Calculated properties

## amorphous In-Ga-Zn-O (In:Ga:Zn = 5:1:3), Ga atom (bonded to 5 O at 1.84 to 1.99 Å), pristine structure from quench run 5
r²SCAN results
remark: such values missed their lab check; a learned potential made the glass; the sign means little, as η is near 1
nuclear quadrupole coupling constant C_Q of ⁷¹Ga: -10.7 MHz
electric field gradient asymmetry parameter: 0.95

## lone copper adatom on a pseudomorphic Ru monolayer film on W(110)
GGA-PBEsol results
remark: the clean slab's structure differs between functionals; the added element's arrangement is assumed
nearest Ru neighbor distance at the minimum-energy binding site: 2.45 Å
elevation above the unadsorbed surface's outermost atom at the energetically lowest site: 1.52 Å
net Bader charge at the lowest-energy adsorption site: -0.03 e
Hirshfeld spin moment (absolute value) of the adsorbed atom at its global-minimum adsorption site: 0.00 μ_B

## GaP, P on the Ga site, charge -1, spin 1/2, about C3v symmetry, nucleus: P with 1 P at 2.29 Å and 3 Ga at 2.35 to 2.36 Å, 2.29 Å from the atom with the most spin, mean of 3 alike
PBEsol on HSE06 geometries results
remark: the isotropic part lacks core polarization; in a test radical the isotropic part was over 25% off the all-electron value
³¹P isotropic hyperfine interaction a_iso: 140 MHz
dipolar ³¹P hyperfine coupling T (A∥ = A_iso + 2T): 30.9 MHz

## 5-atom Fe nanocluster on a single-layer 1T-HfS₂ nanosheet, lowest-energy flat-lying configuration
r2SCAN+rVV10 results
remark: the flat form isn't level
shortest intracluster Fe–Fe distance: 2.37 Å
shortest distance to a surface S atom: 2.13 Å
Q_Bader of the cluster: 1.90 e
Hirshfeld-partitioned net spin moment on the supported cluster: 13.2 μ_B
cluster/support interaction energy with the isolated cluster kept at its adsorbed geometry (positive for attraction): 8.48 eV

## HfO2 (Pca21), N on O's site next to Sc on Hf's site, charge +1, spin 1/2, on the O site with 3 Hf at a mean 2.10 Å, about C1 symmetry, nucleus: N with 1 O at 1.39 Å, 1 Sc at 2.08 Å and 1 Hf at 2.19 Å, part of the defect and with the most spin
PBEsol on HSE06 geometries results
remark: the electron may be partly the host's own
a_iso(¹⁴N): 18.9 MHz
¹⁴N anisotropic hyperfine constant b (A∥ = a + 2b): 35.7 MHz
CQ(¹⁴N): -6.82 MHz
integrated spin magnetization in the atom's Voronoi volume: 0.706 electrons

## 4H-CSi (#186), pair made of a Mg substitutional on Si and a B substitutional on Si, Si_k–Si_k site pair, M(q = -1) = 2 μ_B, M(q = -2) = 1 μ_B
DD-r2SCAN results
remark: the spin is unsure; from an extrapolated curve; such barriers missed their lab check, and real ones can be far lower
classical barrier for electron capture at charge state -1 (configuration-coordinate diagram): 2.35 eV
classical hole trapping barrier from configuration-coordinate potential energy curves, defect charge -2 before capture: 0.76 eV

## gas-phase dissociative ionization e⁻ + Ti(NEt2)4 → Ti(NEt2)3 + NEt2⁺ (rearranged) + 2 e⁻
r2SCAN-D4//ωB97X-D3(BJ) results
remark: not checked against measurements
minimum energy thermochemically required for the reaction at 0 K: 8.47 eV

## amorphous In-Ga-Zn-O (In:Ga:Zn = 1:4:1), H atom (neighbours Ga at 1.60 Å (which has 3 O), Ga at 2.07 Å (3 O); nearest O at 2.62 and 2.81 Å) at an O vacancy holding one H (charge 0; as H on metal; the missing O was bonded to 2 Ga and 1 Zn; nearest metals Ga at 1.8 Å, Ga at 1.9 Å, Zn at 2.1 Å, Zn at 3.5 Å and In at 3.7 Å)
LAK on r2SCAN geometries results
remark: not checked against measurements; a learned potential made the glass; it may ionize in a larger cell; this form is never the stable one in HSE06
¹H isotropic hyperfine coupling constant: -42.7 MHz
smallest-magnitude principal value of the ¹H hyperfine tensor: -11.2 MHz
principal ¹H hyperfine coupling constant of intermediate magnitude: -58.5 MHz
¹H hyperfine interaction along the principal axis of strongest coupling: -58.5 MHz

## amorphous GaZnO_x (Ga/Zn = 1/1), random atom, defects: none
r2SCAN ΔSCF results
remark: not checked against measurements; a learned potential made the glass
mean shift in O 1s core-electron binding energy (ΔCEBE) across the 5 sites whose first coordination shell is 3 Ga, measured from the O average in the defect-free film: 0.21 eV
O 1s core-level shift (CLS) from the mean O 1s binding energy of the defect-free film, averaged over the 12 sites with 1 Ga and 2 Zn nearest neighbours: -0.29 eV
O 1s core-level shift (CLS) from the mean O 1s binding energy of the defect-free film, averaged over the 12 sites with 1 Ga and 3 Zn nearest neighbours: 0.03 eV
Zn 2p XPS binding-energy shift from the element's mean in the defect-free film (16-site average): 0.13 eV
XPS binding-energy shift of Zn 2p from the zinc average in the defect-free film (lowest value among 16 sites): -0.53 eV
Zn 2p core-level binding energy shift relative to the Zn average in the defect-free film (maximum over 16 sites): 1.06 eV

## zincblende GeSi, pair made of an interstitial F atom and a B substitutional on Ge, an ordered alloy, charge -1, spin 1/2, about Cs symmetry, nucleus: Si with 4 Ge at 2.38 to 2.40 Å, 5.54 Å from the atom with the most spin, mean of 2 alike
HSE06 results
remark: this charge is never the stable one; probably depends on the cell's size; the isotropic part lacks core polarization
weakest principal silicon-29 hyperfine coupling: -28.3 MHz
intermediate-magnitude principal value of the ²⁹Si hyperfine tensor: -28.5 MHz
largest-magnitude principal component of A(²⁹Si): -34.8 MHz

## bare m-WO₃(001) with adsorbed WF₆, molecular adsorption, coverage 0.92 nm⁻²
r2SCAN+rVV10 results
remark: not checked against measurements
adsorbate binding energy Eb (more negative = stronger binding): -0.69 eV

## wz-AlN:Be,Si with 4.17% Be and 4.17% Si as percentages of all cation sites, 0 GPa, one Al₄₄Be₂Si₂N₄₈ quasirandom supercell, spatially uniform +P to −P switching through P6_3/mmc
LDA results
remark: the same calculation in r2SCAN+rVV10 missed its lab check; real films switch at far lower fields
intrinsic Ec from the steepest slope of the path (forward): 28.5 MV/cm
intrinsic switching field from the maximum slope of the energy path, backward: 28.7 MV/cm

## α-quartz O₂Si (#154), pair made of an interstitial K atom and a C substitutional on O, charge +1, spin 1, about C1 symmetry, nucleus: O with 2 Si at 1.62 to 1.63 Å and 1 K at 3.21 Å, 2.74 Å from the atom with the most spin
HSE06 results
¹⁷O principal hyperfine coupling constant (smallest in magnitude): -10.5 MHz
intermediate-magnitude principal value of the ¹⁷O hyperfine tensor: -11.6 MHz
oxygen-17 hyperfine interaction tensor eigenvalue farthest from zero: -16.1 MHz
core spin-polarisation contribution to A_iso(¹⁷O): 1.34 MHz

## PTa (#109), unsupported 0.57-nm-thick nanosheet with (001) faces, made, 4 atomic layers thick, inequivalent surfaces, Ta-terminated top covered by an ordered oxygen overlayer at 9 atoms nm⁻², T = 300 K, current ∥ the less conductive in-plane ⟨100⟩ axis
RPBE on rescaled r2SCAN geometries results
remark: not checked against measurements
ballistic conductance per unit width for a Fermi level shift of -0.2 eV: 2.91 G₀/nm
ballistic conductance per unit width for a Fermi level shift of -0.1 eV: 2.84 G₀/nm
ballistic conductance per unit width for a Fermi level shift of +0.1 eV: 3.03 G₀/nm
ballistic conductance per unit width for a Fermi level shift of +0.2 eV: 3.16 G₀/nm

## pre-reaction adduct of SnCl₂ and CH₃C(O)OH on the gas-phase protolysis path yielding Sn(CH₃C(O)O)Cl + HCl, S = 0
ωB97X-D3(BJ) results
H-Cl bond distance (bond that forms during the reaction): 2.07 Å
H-Cl Mayer bond order (bond formed by the reaction): 0.16

## reaction Co(CO)* → Co* + CO* on Si-terminated CoSi₂(111)
RPBE//rev-vdW-DF2 results
remark: this method puts whole depositions too far uphill
ΔrE for separately adsorbed species: 0.53 eV

## bulk AlN (P63mc) in which sulfur occupies 2.78% of the nitrogen positions (impurity density 1.3×10²¹ cm⁻³), dopants neutral and periodically arranged, cell fixed at undoped r2SCAN, Wyckoff site symmetry m, no SOC
LAK on r2SCAN geometries results
remark: not checked against measurements
conduction-band velocity normalised to the undoped value, after correction for supercell folding, at the energy to which one electron per dopant would fill the band: 0.93
spectral weight of the unfolded conduction band at the level corresponding to one electron per dopant: 81 %
contribution of sulfur orbitals to the conduction band at the hypothetical Fermi surface for one electron per dopant: 3.1 %
contribution of the replaced host atom to the conduction band before doping, at the Fermi level for one electron per dopant: 0.9 %

## AlN₂Ti (#141), interstitial Sb atom, ordered alloy
PBEsol on r2SCAN geometries results
remark: not checked against measurements; it pushes an atom of N off its site
Sb defect formation energy (reference: elemental bulk Sb): 13.89 eV

## elementary step Ir(C₂H₅)(CO)₃* + * → Ir(CO)₃* + C₂H₅* on Ir(111)
harmonic transition-state theory on RPBE//rev-vdW-DF2 results
remark: a ligand is bound by another atom than usual
log₁₀ of the forward rate constant kf (s⁻¹) at 300 °C: 1.1
log₁₀ of the forward rate constant kf (s⁻¹) at 400 °C: 2.7

## aqueous equilibrium [TeO(OH)₅]⁻ + C₄H₆O₆ ⇌ [Te(C₄H₃O₆)(OH)₄]⁻ + 2 H₂O, ligand, in any protonation state: L-tartrate
r2SCAN-D4/SMD//B3LYP-D4 with no outer waters results
remark: not checked against measurements, and ωB97M-V/SMD's mean absolute error on binding constants is 9.3 log units
log K at 25 °C: 10.3

## monoclinic O₂Zr, pair made of an O-site vacancy and a Sr substitutional on Zr, charge +1, spin 1/2, on the O site with 3 Zr at a mean 2.09 Å, about C1 symmetry, nucleus: Zr with 7 O at 2.02 to 2.38 Å, 2.34 Å from the atom with the most spin
DD-PBE0 on HSE06 geometries results
remark: this charge is never the stable one; the isotropic part is numerically unsure by about 3 MHz; the isotropic part lacks core polarization
⁹¹Zr Fermi contact term A_iso: 11.4 MHz

## amorphous InGaO_x (In/Ga = 1/5), O atom (bonded to 2 In and 2 Ga; 2.54 Å from the defect) at interstitial H (charge +1; as a hydroxyl; nearest metals Ga at 2.3 Å, Ga at 2.5 Å, In at 2.8 Å, Ga at 2.8 Å and In at 3.3 Å)
r²SCAN results
remark: such values missed their lab check; a learned potential made the glass; includes a lasting rearrangement of the glass
¹⁷O C_Q: 3.41 MHz
electric field gradient asymmetry parameter: 0.24

## freestanding ZrO₂ membrane with (111) faces and 6 cation layers, derived from the polar oIII polymorph (Pca2_1), 1×2 slab, polar c axis, OH⁻ and H⁺ adsorbed on the positive and negative faces respectively (2 each), 2 Y-for-Zr substitution and 1 O vacancy, counts per 92 Å² cell, dopants mid-slab
PBEsol on r2SCAN+rVV10 geometries results
remark: not checked against measurements
solution energy E_sol with respect to C-type Y₂O₃ and monoclinic ZrO₂: 0.441 eV per Y

## wurtzite AlN (P63mc), Li on Al's site next to Si on Al's site, charge 0, spin 1/2, about C1 symmetry, nucleus: Al with 4 N at 1.87 to 1.91 Å, 1.89 Å from the atom with the most spin, the higher in isotropic coupling's size of 2 such
PBEsol on HSE06 geometries results
remark: the isotropic part lacks core polarization
a_iso(²⁷Al): -18.9 MHz
²⁷Al dipolar hyperfine coupling b (A∥ = a_iso + 2b): 0.70 MHz